Simulation summary

r2SCAN+rVV10//rev-vdW-DF2 predicts that the reaction AlH(CH3)2* → Al(CH3)2* + H* on Al-terminated Al3Ti(110) precovered with 17.1 Al per nm² (1.4 nm² cell) (remark: the same calculation in rev-vdW-DF2 missed its lab check on clean surfaces' barriers) has an ETS − EIS, with the adsorbed reactant as initial state of 0.45 eV, an Ea of the reverse step, with the products adsorbed apart as the reference of 0.35 eV, a transition-state energy relative to the gas-phase reactant of -0.86 eV and a transition-state energy relative to that on the clean surface, both referenced to the gas phase of 0.37 eV.

DD-r2SCAN predicts that Fe on the Zr site (Fe_{Zr}) in monoclinic ZrO2 (total magnetic moment 6 μB for q = +2 and 5 μB for q = +1) (remark: such values missed their lab check) has a vertical emission energy for radiative electron capture at charge state +2 of 3.92 eV.

DFT (r2SCAN) predicts that an H atom (of a hydroxyl; nearest O at 0.978 and 1.98 Å; its O has In at 2.16 Å (which has 6 O), In at 2.22 Å (5 O)) at interstitial H (charge -1; as a hydroxyl; nearest metals Zn at 2.5 Å, In at 2.6 Å, In at 2.8 Å, Zn at 2.8 Å and In at 3.5 Å) in amorphous In-Zn oxide (In:Zn = 1:1) (remark: such values missed their lab check, which had only other elements; a learned potential made the glass; it may ionize in a larger cell; metals trap two of the electrons, and in HSE06 such forms are almost never as stable as charge +1; includes a lasting rearrangement of the glass) has a ²H NMR quadrupolar coupling parameter C_Q of 0.257 MHz and an EFG asymmetry parameter η of 0.03.

r2SCAN+rVV10 on r2SCAN geometries gives an interstitial Mg atom in borosilicate glass with a B:Si ratio of 4:15 (charge state q = 0, lowest-energy site per supercell, averaged over supercells) (remark: not checked against measurements; the glass is a bond-switching model) a solution energy referenced to bulk Mg of 0.73 eV and a solution energy (atomic Mg reference) of -1.08 eV.

DFT (r2SCAN) gives an Co atom inserted into amorphous HfAl2O5 (total charge +2, sample mean over the set of cells) (remark: not checked against measurements; a learned potential made the glass; a lower path may be missing) an Em for migration 10 Å away from the lowest-energy site of 2.25 eV.

rev-vdW-DF2 predicts that SiHCl2 adsorbate on RhSi(011) in the MnP structure type (axis setting b < a < c), Si-terminated and precovered with 20.2 Rh atoms per nm² (surface cell area 1.58 nm²) has a Bader charge on the adsorbate (net) of 0.26 e, a ΔΦ_ads of -0.01 eV and a highest harmonic vibrational frequency of the adsorbate of 1553 cm^-1.

r2SCAN+rVV10//rev-vdW-DF2 predicts that the reaction H2* + Cl* → HCl* + H* on Al-terminated RuAl(100) precovered with 5.6 Cl per nm² (surface cell area 1.07 nm²) (remark: the same calculation in rev-vdW-DF2 missed its lab check on clean surfaces' barriers; an adsorbed state may be short-lived; the search may have missed a lower arrangement of the layer) has an Ea of the reverse step, with the products adsorbed apart as the reference of 0.80 eV.

DD-RSH-CAM predicts that a Mo interstitial defect (Mo_{i}) in ordered ZnSe0.25S0.75 in No. 215 (ordered alloy) (remark: a lower state may be missing; this method missed its lab check on levels) has a full width at half maximum of the emission band at 300 K for hole capture at charge +1 of 0.31 eV.

RPBE on rescaled r2SCAN geometries predicts that a freestanding (01-12) thin film (t = 0.85 nm) of Pt-Al compound Pt2Al3 in No. 164 (12-layer slab at 300 K, current in the [2-1-10] direction) (remark: not checked against measurements) has a ballistic conductance per width G/W at -0.2 eV relative to the Fermi level of 5.27 G₀/nm, a ballistic conductance per width G/W at -0.1 eV relative to the Fermi level of 5.56 G₀/nm, a ballistic conductance per width G/W at +0.1 eV relative to the Fermi level of 5.36 G₀/nm and a ballistic conductance per width G/W at +0.2 eV relative to the Fermi level of 4.31 G₀/nm.

PBEsol ΔSCF on r2SCAN+rVV10 geometries predicts that a surface Hf atom (bonded to 6 O, and to Cl of the adsorbate; 1.1 Å below the adsorbate-free surface's top heavy atom; one of 2 alike) beside intact adsorbed Si2Cl6 on bare m-HfO2(001) surface (at a coverage of 0.95/nm²) (remark: its lab check passed, but had no case like this; the surface is metastable, as it has a lower form; its calibration, in a metal, may not carry over; at best metastable, as a reacted form is lower; less sure for a transition metal in a compound) has a BE(Hf 4f7/2) relative to E_vac of the surface prior to adsorption (single-line experimental calibration) of 21.97 eV.

RPBE//rev-vdW-DF2 gives SiH3 adsorbed on Si-terminated tetragonal MoSi2(112) precovered with 6.5 I per nm² (1.24 nm² cell) (remark: the same calculation in rev-vdW-DF2 missed its lab check on clean surfaces; the surface itself rearranges; the layer has a lower arrangement that the search missed) a formation energy w.r.t. SiH4(g) + H2(g) of 0.92 eV and a ΔE_ads relative to the clean surface (positive = weaker adsorption) of 1.44 eV.

r2SCAN+rVV10//rev-vdW-DF2 predicts that bond cleavage in CH3CH(CH3)OH* to yield CH3CH(CH2)OH* and H* on Ir(111) with an acetylacetonate adlayer of 3.1 ligands nm⁻² (1.61 nm² cell, acac: acetylacetonate) (remark: the same calculation in rev-vdW-DF2 missed its lab check on clean surfaces' barriers; the layer has a lower arrangement that the search missed; the layer rearranges into a higher form than its reference, and a lower one may exist; the search may have missed a lower arrangement of the layer; it binds differently on the clean surface; the clean surface's cell may differ in width) has a transition-state energy relative to that on the clean surface, both referenced to the gas phase of 1.08 eV.

r2SCAN+rVV10 gives a C atom (in a molecule with no bond to the surface; bonded to H, 2 C and Co; one of 5 alike) of intact adsorbed CoCp(CO)2 on hydroxylated α-Al2O3(0001) slab carrying 15.3 bridging OH groups per square nanometer of surface (at a coverage of 0.73/nm²) a C-H bond distance of 1.08 Å, an interatomic distance between bonded C atoms of 1.42 Å, a C-Co bond distance of 2.09 Å and a vertical offset Δz from the highest non-H atom of the pre-adsorption surface of 5.0 Å.

DD-PBE0 on HSE06 geometries predicts that Pt on the Ti site (Pt_{Ti}) in rutile (TiO2) (charge +2, spin 1, about C1 symmetry, nucleus: Pt with 6 O at 1.91 to 1.97 Å, part of the defect, 1.91 Å from the atom with the most spin) has a local spin population from Voronoi analysis of 0.515 electrons.

DFT (r2SCAN) predicts that substitutional Os solute on the Zr site at the (0001) deformation fault (I2) in Zr in No. 194 (remark: this method missed its lab check; a lower structure may be missing; may be too low, as whole planes slid) has a Δγ per 1% of sites (dilute random solution estimate) of -7.8 mJ/m².

HSE06 on r2SCAN+rVV10 geometries gives t-phase Hf0.5Zr0.5O2 (space group P42/nmc) with 6.25 cation% Al and 6.25 cation% Ta (in-plane lattice fixed to the polar phase's (001) plane at +2% biaxial strain, most stable orientation of this phase, one Hf14Zr14Al2Ta2O64 special quasirandom structure) (remark: the same calculation in r2SCAN+rVV10 missed its lab check; the tetragonal cell is distorted, and is tetragonal only on average) a ΔE relative to the m-phase film of 85.1 meV per formula unit.